| compound | space group | system | functional | remark | result |
|---|---|---|---|---|---|
| AgNi₂GaF₈ | Cmmm | - | DFT-PBEsol | doubtful: the gap is so narrow that the bands may be inverted | me* 1.49 m₀ |
| SrCo₂Ga₅ (100) | Immm | 7.9 Å thick film | HSE12 | doubtful: it includes the strain energy of another functional's geometry | surface energy γ 1.3 J/m2 |
| MnBi₂GeS₆ | R3 | Sb dopant on a Bi site (site 1 of 2), 1-in-6 replacement | SevenNet-l3i5 (machine-learned potential) | not the ground state | energy of substitution 0.3 eV |
| TiSbSe₄ | C2/m | 2D slab, layer number N = 1 | HSE06+D3(BJ) | doubtful: it includes the strain energy of another functional's geometry | E_f -0.5 eV per atom |